Compound, Space group, Case, Functional, Remark, Result
Sb5Te4, P-3m1, start: r²SCAN, G₀W₀@r²SCAN, -, lifetime of electrons at 2 eV by G0W0 6.7 fs; inelastic mean free path of electrons at 2 eV by G0W0 4.5 nm; lifetime of holes at 2 eV by G0W0 12.7 fs; inelastic mean free path of holes at 2 eV by G0W0 8.5 nm; inelastic mean free path of electrons at 5 eV by G0W0 2.1 nm
TiCu2, P6/mmm, -, G₀W₀@r²SCAN, -, lifetime of electrons at 2 eV by G0W0 4.5 fs; inelastic mean free path of electrons at 2 eV by G0W0 1.4 nm; inelastic mean free path of electrons at 5 eV by G0W0 0.7 nm; lifetime of holes at 2 eV by G0W0 13.2 fs; inelastic mean free path of holes at 2 eV by G0W0 2.8 nm
ordered Sr0.5Ca0.5Ga2, P6/mmm, -, G₀W₀@r²SCAN, -, lifetime of electrons at 2 eV by G0W0 5.1 fs; inelastic mean free path of electrons at 2 eV by G0W0 3.5 nm; inelastic mean free path of electrons at 5 eV by G0W0 0.9 nm; lifetime of holes at 2 eV by G0W0 2.4 fs; inelastic mean free path of holes at 2 eV by G0W0 1.8 nm
ScTe2, P-3m1, -, G₀W₀@r²SCAN, -, lifetime of electrons at 2 eV by G0W0 14.7 fs; inelastic mean free path of electrons at 2 eV by G0W0 4.9 nm; inelastic mean free path of electrons at 5 eV by G0W0 1.0 nm; lifetime of holes at 2 eV by G0W0 1.1 fs; inelastic mean free path of holes at 2 eV by G0W0 0.6 nm
Au3ZnGa3, R3m, start: r²SCAN, G₀W₀@r²SCAN, -, lifetime of electrons at 2 eV by G0W0 13.9 fs; inelastic mean free path of electrons at 2 eV by G0W0 12.4 nm; lifetime of holes at 2 eV by G0W0 10.6 fs; inelastic mean free path of holes at 2 eV by G0W0 9.1 nm; inelastic mean free path of electrons at 5 eV by G0W0 2.7 nm
Au3Hg, P-3m1, -, G₀W₀@r²SCAN, -, lifetime of electrons at 2 eV by G0W0 19.8 fs; inelastic mean free path of electrons at 2 eV by G0W0 24.2 nm; inelastic mean free path of electrons at 5 eV by G0W0 4.4 nm; lifetime of holes at 2 eV by G0W0 25.0 fs; inelastic mean free path of holes at 2 eV by G0W0 9.5 nm
Po3Se4, P-1, -, G₀W₀@r²SCAN, -, lifetime of electrons at 2 eV by G0W0 14.1 fs; inelastic mean free path of electrons at 2 eV by G0W0 5.5 nm; inelastic mean free path of electrons at 5 eV by G0W0 3.2 nm; lifetime of holes at 2 eV by G0W0 7.9 fs; inelastic mean free path of holes at 2 eV by G0W0 4.4 nm
Cu3Zn2Ga, P-3m1, -, G₀W₀@r²SCAN, a lower bound, lifetime of electrons at 2 eV by G0W0 32.9 fs; inelastic mean free path of electrons at 2 eV by G0W0 34.1 nm
orthorhombic IrSi, -, start: r²SCAN, G₀W₀@r²SCAN, -, lifetime of electrons at 2 eV by G0W0 8.7 fs; inelastic mean free path of electrons at 2 eV by G0W0 4.9 nm; lifetime of holes at 2 eV by G0W0 4.5 fs; inelastic mean free path of holes at 2 eV by G0W0 1.4 nm; inelastic mean free path of electrons at 5 eV by G0W0 2.3 nm
Sr2AuTe, R-3m, -, G₀W₀@r²SCAN, -, lifetime of electrons at 2 eV by G0W0 1.9 fs; inelastic mean free path of electrons at 2 eV by G0W0 0.8 nm; inelastic mean free path of electrons at 5 eV by G0W0 0.7 nm
IrTe2, P-3m1, -, G₀W₀@r²SCAN, -, lifetime of electrons at 2 eV by G0W0 13.3 fs; inelastic mean free path of electrons at 2 eV by G0W0 7.8 nm; inelastic mean free path of electrons at 5 eV by G0W0 2.2 nm; lifetime of holes at 2 eV by G0W0 3.6 fs; inelastic mean free path of holes at 2 eV by G0W0 1.0 nm
AuSb2, Pa-3, start: r²SCAN, G₀W₀@r²SCAN, -, lifetime of electrons at 2 eV by G0W0 7.7 fs; inelastic mean free path of electrons at 2 eV by G0W0 3.7 nm; lifetime of holes at 2 eV by G0W0 7.8 fs; inelastic mean free path of holes at 2 eV by G0W0 4.8 nm; inelastic mean free path of electrons at 5 eV by G0W0 1.4 nm
Ta4Nb2C5, C2/m, -, G₀W₀@r²SCAN, -, lifetime of electrons at 2 eV by G0W0 9.4 fs; inelastic mean free path of electrons at 2 eV by G0W0 3.6 nm; inelastic mean free path of electrons at 5 eV by G0W0 0.7 nm; lifetime of holes at 2 eV by G0W0 11.4 fs; inelastic mean free path of holes at 2 eV by G0W0 5.3 nm
MoSi, P-6m2, -, G₀W₀@r²SCAN, -, lifetime of electrons at 2 eV by G0W0 7.4 fs; inelastic mean free path of electrons at 2 eV by G0W0 4.1 nm; inelastic mean free path of electrons at 5 eV by G0W0 1.3 nm; lifetime of holes at 2 eV by G0W0 4.9 fs; inelastic mean free path of holes at 2 eV by G0W0 2.0 nm
Zn3Al, R-3m, -, G₀W₀@r²SCAN, -, lifetime of electrons at 2 eV by G0W0 17.8 fs; inelastic mean free path of electrons at 2 eV by G0W0 28.2 nm; inelastic mean free path of electrons at 5 eV by G0W0 4.9 nm; lifetime of holes at 2 eV by G0W0 16.4 fs; inelastic mean free path of holes at 2 eV by G0W0 20.8 nm
Heusler Cu2HfAl, -, start: r²SCAN, G₀W₀@r²SCAN, -, lifetime of electrons at 2 eV by G0W0 10.7 fs; inelastic mean free path of electrons at 2 eV by G0W0 3.8 nm; lifetime of holes at 2 eV by G0W0 12.8 fs; inelastic mean free path of holes at 2 eV by G0W0 7.4 nm; inelastic mean free path of electrons at 5 eV by G0W0 1.3 nm